Task: estimate the harmonic transition-state theory on RPBE//rev-vdW-DF2 result for the elementary step Ti(CH3)Cl2* → Ti(CH3)Cl* + Cl* over the silicon-terminated (021) facet of C49-phase TiSi2 (axis convention a < c < b) (remark: the saddle has no imaginary mode on a rigid slab; the barrier may be far too high, as the path may not begin at the reactant's lowest pose; the saddle is mainly another motion than the bond's breaking).
Answer: common logarithm of the rate constant of the back reaction in s⁻¹ per site, at 300 °C and unit coverages 3.4

Task: estimate the harmonic transition-state theory on optB88-vdW//rev-vdW-DF2 result for the elementary step H2* → 2H* on Ru(0001) in the presence of 5.9 CO* per nm² (1.02 nm² cell) (remark: the same calculation in rev-vdW-DF2 missed its lab check on clean surfaces' barriers).
Answer: common logarithm of the rate constant of the back reaction in s⁻¹ per site, at 300 °C and unit coverages 7.9 and log10 of the probability of reaction per impinging gas molecule at 300 °C, provided the layer does not block it 0.0

Q: What does harmonic transition-state theory on r²SCAN+rVV10//rev-vdW-DF2 give for the step SiH4* + F* -> SiH3* + HF* on Si-terminated tetragonal WSi2(112) at 16.9 F per nm² precoverage (1.24 nm² cell) (remark: the same calculation in rev-vdW-DF2 missed its lab check on clean surfaces' barriers; the surface itself rearranges; the layer rearranges into a higher form than its reference, and a lower one may exist; the layer has a lower arrangement that the search missed; may include a further rebuilding of the surface)?
A: The common logarithm of the rate constant of the back reaction in s⁻¹ per site, at 300 °C and unit coverages is 1.2.

Task: estimate the harmonic transition-state theory on optB88-vdW//rev-vdW-DF2 result for Al(CH3)2Cl2(ads) → Al(CH3)2Cl(ads) + Cl(ads) on RuAl(110) with mixed Al/Ru termination (remark: the same calculation in rev-vdW-DF2 missed its lab check on barriers; no saddle was found on the path; further bonds break past the saddle).
Answer: common logarithm of the rate constant of the back reaction in s⁻¹ per site, at 300 °C and unit coverages 10.3

Task: estimate the harmonic transition-state theory on r²SCAN+rVV10//rev-vdW-DF2 result for the reaction SiH3N(C(CH3)(NCH3))(CH3)* → Me-amd* + SiH3* on Ni/Si-terminated NiSi(010) (axes b < a < c) (Me-amd: N,N'-dimethylacetamidinate) (remark: the same calculation in rev-vdW-DF2 missed its lab check on barriers; a pose with a barely broken bond is lower; it probably has a faster way to split).
Answer: common logarithm of the rate constant of the back reaction in s⁻¹ per site, at 300 °C and unit coverages 0.2

Task: estimate the harmonic transition-state theory on optB88-vdW//rev-vdW-DF2 result for the reaction Si2H6* + Br* -> SiH3SiH2* + HBr* on silicon-terminated Mo3Si(110) precovered with 7.4 Br/nm² (1.35 nm² cell) (remark: the same calculation in rev-vdW-DF2 missed its lab check on clean surfaces' barriers; the layer rearranges into a higher form than its reference, and a lower one may exist; an adsorbed state may be short-lived; the barrier may be too low, as DFT didn't follow the whole path).
Answer: common logarithm of the rate constant of the back reaction in s⁻¹ per site, at 300 °C and unit coverages 2.9

Task: estimate the harmonic transition-state theory on r²SCAN+rVV10//rev-vdW-DF2 result for the reaction Ir(EtCp)(chd)* → Ir(cyclo[CH2CHCHCHCHCH])(EtCp)* + H* on Ir(100) (chd: 1,3-cyclohexadiene) (remark: the same calculation in rev-vdW-DF2 missed its lab check on barriers; an adsorbate's ring lies on the surface, and has nearly left its metal).
Answer: common logarithm of the rate constant of the back reaction in s⁻¹ per site, at 300 °C and unit coverages -31.1

Q: What does harmonic transition-state theory on RPBE//rev-vdW-DF2 give for the reaction RhO(MeCp)* → RhO* + (MeCp)* on Rh(100)?
A: The common logarithm of the rate constant of the back reaction in s⁻¹ per site, at 300 °C and unit coverages is 4.8.

Q: What does harmonic transition-state theory on rev-vdW-DF2 give for the reaction MoO(EtCp)* → Mo(EtCp)* + O* on Mo(110) (remark: this method missed its lab check on barriers; an adsorbate's ring lies on the surface, and has nearly left its metal)?
A: The common logarithm of the rate constant of the back reaction in s⁻¹ per site, at 300 °C and unit coverages is 5.3.

Q: What does harmonic transition-state theory on optB88-vdW//rev-vdW-DF2 give for the reaction SiH3Cl* → SiH2Cl* + H* on Si-terminated CoSi2(111) precovered with 2.7 Me-amd per nm² (1.49 nm² cell, Me-amd: N,N'-dimethylacetamidinate) (remark: the same calculation in rev-vdW-DF2 missed its lab check on clean surfaces' barriers; the layer rearranges into a lower form than its reference; the layer has a lower arrangement that the search missed; DFT didn't follow the whole path)?
A: The common logarithm of the rate constant of the back reaction in s⁻¹ per site, at 300 °C and unit coverages is 0.8.

Task: estimate the harmonic transition-state theory on optB88-vdW//rev-vdW-DF2 result for SiH4* → SiH3* + H* on Co/Si-terminated CoSi(100) with 1.9 EtCp/nm² preadsorbed (1.56 nm² cell) (remark: the same calculation in rev-vdW-DF2 missed its lab check on clean surfaces' barriers; the saddle has no imaginary mode on a rigid slab; the saddle is mainly another motion than the bond's breaking).
Answer: common logarithm of the rate constant of the back reaction in s⁻¹ per site, at 300 °C and unit coverages 9.9 and log10 of the probability of reaction per impinging gas molecule at 300 °C, provided the layer does not block it 0.0

Q: What does harmonic transition-state theory on RPBE//rev-vdW-DF2 give for the splitting of surface-bound Si2H6 into adsorbed SiH3SiH2 and one hydrogen adatom on the silicon-terminated (111) face of NiSi2 precovered with 15.6 nickel atoms per square nanometer (1.15 nm² cell) (remark: the surface itself rearranges)?
A: The common logarithm of the rate constant of the back reaction in s⁻¹ per site, at 300 °C and unit coverages is 8.9 and the log10 of the reactive sticking coefficient at 300 °C is 0.0.

Task: estimate the harmonic transition-state theory on RPBE//rev-vdW-DF2 result for adsorbed CuCl splitting into Cu* and Cl* on the Al-terminated θ-CuAl2 (001) facet precovered with 6.2 C2H5 per nm² (1.46 nm² cell) (remark: the surface itself rearranges; the layer rearranges into a lower form than its reference; an adsorbed atom has sunk below the surface; the layer has a lower arrangement that the search missed).
Answer: common logarithm of the rate constant of the back reaction in s⁻¹ per site, at 300 °C and unit coverages 2.3

Task: estimate the harmonic transition-state theory on optB88-vdW//rev-vdW-DF2 result for the surface reaction MoBr4* + SiI3* → MoBr3* + SiBrI3* on an Si-terminated (10-11) slab of hexagonal MoSi2 (remark: the same calculation in rev-vdW-DF2 missed its lab check on barriers; the surface itself rearranges; close to its periodic image, so may depend on the cell's size; the path's real top is probably higher; only an estimate, as no saddle converged; further bonds break past the saddle).
Answer: common logarithm of the rate constant of the back reaction in s⁻¹ per site, at 300 °C and unit coverages 11.1